MACE-MPA-0 (machine-learned potential) predicts that Hf1 Mo1 Ti2 (space group Immm) has a lowest ω_opt(Γ) (< 0 if imaginary) of 104.3 cm^-1.

hybrid DFT (HSE06) predicts that Al1 B2 Ga1 P4 (space group Amm2) (-3% biaxial strain in the (001) plane) has a lattice parameter a of 3.378 angstrom, a b-axis lattice constant of 6.751 angstrom, a unit-cell parameter c of 10.55 angstrom, a mass density of 3.344 g cm⁻³, a mean nearest-neighbour (NN) spacing of 2.079 angstrom and a minimum first-shell coordination distance d_min of P of 2.009 angstrom.

DFT (r2SCAN) predicts that As2 In3 P1 (space group Imm2) has a me* of 0.03 mₑ.

r2SCAN+rVV10 predicts that Br4 O1 Tl1 W1 (space group C2/m) has a lattice parameter a of 12.98 angstrom, a b-axis lattice constant of 3.782 angstrom, a unit-cell parameter c of 7.775 angstrom, a mass density of 6.632 g cm⁻³, a mean nearest-neighbour (NN) spacing of 2.449 angstrom and a conventional-cell β of 108.3 °.

MACE-MPA-0 (machine-learned potential) gives Au2 Sb1 Te1 (space group Amm2) a heat of formation of -0.04 eV/atom.

MS-B86bl predicts that Au6 Cd1 Pd1 (space group I4/mmm) (remark: doubtful) has an electronic density of states near the Fermi level (within about 0.2 eV) of 0.307 states/eV per atom.

DFT (LDA) predicts that Au1 Ru2 Y3 (space group P4/mmm) has an electronic density of states near the Fermi level (within about 0.4 eV) of 0.538 states/eV per atom.

DFT (LDA) predicts that Al2 As1 In1 P2 (space group I-4m2) (on the lattice of GaAl2P2As) has a computed band-gap energy of 1.28 eV.

DFT (PBEsol) predicts that BaMgPt2Si (space group I-4m2) has a bulk modulus B of 91 GPa.

DFT (r2SCAN) predicts that Cu2 Mg1 S1 Se3 Sn1 (space group Cm) has a hole effective mass mh* harmonically averaged over directions of 0.258 mₑ.

vdW-DF-cx gives Ba1 Pt1 Zn1 (space group P63/mmc) (+2% uniaxial strain along [11-20], other dimensions held) an electronic density of states near the Fermi level (within about 0.2 eV) of 0.432 states/eV per atom.

DFT (PBEsol) gives Co1 Ir1 Si4 Ta2 Zr2 (space group C222) a mass density of 9.484 g cm⁻³, a mean nearest-neighbour (NN) spacing of 2.476 angstrom, a lattice parameter a of 5.438 angstrom, a b-axis lattice constant of 10.78 angstrom, a unit-cell parameter c of 5.421 angstrom and an average distance between Co and its 8 nearest neighbours of 2.549 angstrom.

MACE-MPA-0 (machine-learned potential) gives Ga1 Hg2 K1 Te4 (space group I-42m) (remark: without LO-TO splitting) a maximum zone-center phonon frequency (no LO-TO splitting) of 191 cm^-1.

DFT (PBEsol) predicts that Mg3CuNi2In3 (space group P-62m) (remark: without LO-TO splitting) has a maximum zone-center phonon frequency (no LO-TO splitting) of 286 cm^-1.

DFT (PBEsol) predicts that Cu1 P2 Ti1 (space group P4/nmm) has a C44 of 70.83 GPa, a Poisson's ratio νH in the Hill approximation of 0.287, a polycrystalline longitudinal elastic wave velocity vl of 6.700 km/s, an aggregate shear-wave velocity VS of 3.664 km/s and a Debye temperature ΘD from the average sound velocity of 515.2 K.

hybrid DFT (HSE06) gives Be2 S1 Te3 Zn2 (space group Pm) a computed minimum direct band gap of 2.043 eV.

DFT (r2SCAN) predicts that Au2 Cd1 Se4 Si1 (space group I-42m) has a computed band-gap energy of 0.00 eV.

PET-OMat-S (machine-learned potential) predicts that stannite Cu2ZnGeTe4 has a volume of 28.0 A^3/atom.

DFT (PBEsol) gives Ca1 Cu2 Se4 Si1 (space group I-42m) a bulk modulus B of 56 GPa.

HISS+SOC gives Ag2 Au1 F6 Na3 (space group C2/m) a volume of 15.8 A^3/atom.

HSE06+D3(BJ) gives S1 Sn1 Te1 (space group P63mc) a lowest ω_opt(Γ) (< 0 if imaginary) of 31.47 cm^-1.

r2SCAN-L predicts that B2 Co2 Y1 (space group Fddd) (remark: doubtful: it includes the strain energy of another functional's geometry) has a heat of formation of -0.51 eV/atom.

r2SCAN+rVV10 predicts that Ba1 Ga2 H6 (space group R3m) (remark: doubtful) has a hole effective mass mh* harmonically averaged over directions of 1.116 mₑ.

DFT (r2SCAN) predicts that Cu1 Sn2 (space group Pnnm) (remark: without LO-TO splitting) has a maximum zone-center phonon frequency (no LO-TO splitting) of 211 cm^-1.